DFT results

* In3Al2AsSb4 (space group C2), (100) surface, 9.9 Å film: HSE06 ionization energy 5.11 eV
* SnBr2 (space group P63/m), (10-10) surface, 14.3 Å film: HSE06 ionization energy 6.75 eV